Computed values

With r2SCAN, we obtain for an O atom (bonded to 1 In and 2 Ga; to 2 In and 2 Ga without the defect; 3.05 Å from the defect) at an O vacancy holding one H (charge +1; as H on metal; the missing O was bonded to 2 In and 2 Zn; nearest metals In at 2.2 Å, Zn at 2.3 Å, Zn at 3.2 Å, In at 3.3 Å and Ga at 3.5 Å) in low-density amorphous InGaZnO$_4$ (5.24 g/cm³) (remark: not checked against measurements; a learned potential made the glass; includes a lasting rearrangement of the glass; without the cell's charged background, about 0.2 eV higher per unit of positive charge; with the core hole its sign may differ) an initial-state O 1s binding energy relative to the average for oxygen in the defect-free film of 0.58 eV and an O 1s binding energy shift in the initial-state approximation, relative to the same atom without the defect of 0.03 eV.